PBE gives beta-NaS (P6₃/mmc, No. 194) (P = 4 GPa) a calculated smallest direct gap of 1.356 eV.